Calculated properties

We ran DFT-PBEsol on a (110) slab of tetragonal Fe8Si (I4/mmm) (film thickness 10.3 Å) and found that its work function φ is 5.00 eV.
We ran DFT-r2SCAN on a (010) slab of orthorhombic MgTi4N5 (Immm) (film thickness 4.2 Å) and found that its surface energy γ is 1.40 J m-2.